First-principles data

Task: estimate the PBEsol ΔSCF on r²SCAN+rVV10 geometries result for a C atom (in a molecule with no bond to the surface; bonded to 3 H and C; one of 3 alike) of intact adsorbed (2,4-dimethylpentadienyl)(ethylcyclopentadienyl)ruthenium on (0001)-oriented α-Al2O3 with its surface hydroxylated to 15.3 bridging OH per nm² (at a coverage of 0.73/nm²) (remark: its lab check passed, but had no case like this).
Answer: C 1s BE (vs. E_vac of the adsorbate-free surface, one-point calibration to experiment) 289.57 eV

Task: estimate the r²SCAN ΔSCF on r²SCAN+rVV10 geometries result for a C atom (bonded to H, 2 C and Co; one of 5 alike) of intact adsorbed CoCp(CO)2 on hydroxylated monoclinic ZrO2(-111), with 4.5 bridging OH per nm² (coverage 0.75 per nm²) (remark: its lab check passed, but had no case like this).
Answer: C 1s BE (vs. E_vac of the adsorbate-free surface, one-point calibration to experiment) 290.42 eV

Q: What does HSE06 ΔSCF on r²SCAN+rVV10 geometries give for a C atom (bonded to 2 H, O and C) of intact adsorbed EtOH on hydroxylated monoclinic HfO2(-111), with 2.3 terminal OH, 2.3 bridging OH and 2.3 H2O per nm² (coverage 0.76 per nm²) (remark: its lab check passed, but had no case like this)?
A: The C 1s BE (vs. E_vac of the adsorbate-free surface, one-point calibration to experiment) is 292.04 eV.

Q: What does PBEsol ΔSCF on r²SCAN+rVV10 geometries give for a C atom (in C5H2F6O2; bonded to 3 F and C; one of 2 alike) of reacted hexafluoroacetylacetone (enol) (turned into C5H3F6O3 (with OH from the slab, on Ge)) on Ge(100)-(2×1), with one OH and one H on each dimer, and every OH on the same side of the row (coverage 0.78 per nm²) (remark: its lab check passed, but had no case like this; other products may be lower)?
A: The C 1s BE (vs. E_vac of the adsorbate-free surface, one-point calibration to experiment) is 296.49 eV.

Task: estimate the PBEsol ΔSCF on r²SCAN+rVV10 geometries result for a C atom (in C11H20O2; bonded to 2 C and O) of reacted 2,2,6,6-tetramethyl-3,5-heptanedione (enol) (turned into C12H23O2 (with CH3 from the slab, on Si)) on amorphous SiO2 with 2.1 OSiMe3 and 2.1 OH per nm² (coverage 0.69 per nm²) (remark: its lab check passed, but had no case like this; one small patch, and a learned potential made the glass; the surface is metastable, as it has a lower form; other products may be lower).
Answer: C 1s BE (vs. E_vac of the adsorbate-free surface, one-point calibration to experiment) 290.54 eV

Task: estimate the PBEsol ΔSCF on r²SCAN+rVV10 geometries result for a C atom (in C4H10Ga; bonded to 2 H, C and Ga; C-C 1.53 Å, C-Ga 1.97 Å) of the adsorbed product of the step O-H* + GaEt3 → O-GaEt2* + C2H6 on hydroxylated bixbyite In2O3(111), with 3.4 bridging OH per nm² (coverage 0.56 per nm²) (remark: its lab check passed, but had no case like this; the product may have lower forms).
Answer: C 1s BE (vs. E_vac of the adsorbate-free surface, one-point calibration to experiment) 287.87 eV

Task: estimate the r²SCAN ΔSCF on r²SCAN+rVV10 geometries result for a C atom (bonded to 2 H, N and C; C-N 1.50 Å, C-C 1.52 Å) of intact adsorbed Zr(NEtMe)4 on β-Si3N4 (0001) surface without adsorbates (at a coverage of 0.67/nm²) (remark: its lab check passed, but had no case like this; the surface is metastable, as it has a lower form; partly dissociated, with a bond stretched by over 18%).
Answer: C 1s BE (vs. E_vac of the adsorbate-free surface, one-point calibration to experiment) 290.64 eV

Q: What does PBEsol ΔSCF on r²SCAN+rVV10 geometries give for a C atom (in C4H12NSi; bonded to 3 H and N; 2.3 Å above the adsorbate-free surface's top heavy atom) of reacted SiMe2(NMe2)2 (split into C4H12NSi (on Ga and O) and C2H6N (on Ga)) on β-Ga2O3 (010) surface without adsorbates (at a coverage of 0.73/nm²) (remark: its lab check passed, but had no case like this; the surface is metastable, as it has a lower form; other products may be lower)?
A: The C 1s BE (vs. E_vac of the adsorbate-free surface, one-point calibration to experiment) is 291.27 eV.

Q: What does RPBE ΔSCF on r²SCAN+rVV10 geometries give for a C atom (bonded to 3 H and N; C-N 1.45 Å; one of 4 alike) of intact adsorbed Sn(NMe2)4 on bare (001) surface of C54-TiSi2 (at a coverage of 0.64/nm²) (remark: its lab check passed, but had no case like this; the thin slab distorts; the surface is metastable, as it has a lower form; partly dissociated, with a bond stretched by over 18%; at best metastable, as a reacted form is lower; the hole is probably overscreened in this small cell; a charge-transfer final state, so the main line may lie higher)?
A: The C 1s core-level binding energy (CLBE, Fermi-level reference, aligned to one measured peak) is 285.81 eV.

Q: What does r²SCAN ΔSCF on r²SCAN+rVV10 geometries give for a C atom (bonded to 3 H and C; one of 3 alike) of intact adsorbed (3-aminopropyl)triethoxysilane on clean Mo(110) (at a coverage of 0.65/nm²) (remark: its lab check passed, but had no case like this; the hole is probably overscreened in this small cell)?
A: The C 1s core-level binding energy (CLBE, Fermi-level reference, aligned to one measured peak) is 285.70 eV.

Q: What does PBEsol ΔSCF on r²SCAN+rVV10 geometries give for a C atom (in C2H5; bonded to 3 H and C) of the adsorbed product of the step ZnEt* → Zn* + Et* (earlier: ZnEt2 dissociates at its bond to Et) on bare Co(0001) (coverage 1.19 per nm²) (remark: its lab check passed, but had no case like this; the product may have lower forms)?
A: The C 1s core-level binding energy (CLBE, Fermi-level reference, aligned to one measured peak) is 284.58 eV.

Q: What does r²SCAN ΔSCF on r²SCAN+rVV10 geometries give for a C atom (in C6MoO5; bonded to O and Mo; one of 5 alike) of reacted Mo(CO)6 (split into C6MoO5 (on Al) and O (on Al)) on clean Al(111) (at a coverage of 0.91/nm²) (remark: its lab check passed, but had no case like this; other products may be lower)?
A: The C 1s core-level binding energy (CLBE, Fermi-level reference, aligned to one measured peak) is 286.13 eV.